DFT-r2SCAN predicts that MgO₆PbPu [P-31c] has a Pb 6s partial density of states at the Fermi level per eV per Pb atom of 0.49, a Pb 6p partial density of states at the Fermi level per eV per Pb atom of 0.020, a Pu 6d partial density of states at the Fermi level per eV per Pu atom of 0.038, a Pu 5f partial density of states at the Fermi level per eV per Pu atom of 0.56 and an O 2p partial density of states at the Fermi level per eV per O atom of 0.12.
DFT-HSE06 gives HLiO₇SrTa₂ [Ama2] a theoretical smallest direct gap of 3.88 eV, a theoretical band gap including spin-orbit coupling of 3.87 eV and a theoretical smallest direct gap including spin–orbit coupling (SOC) of 3.87 eV.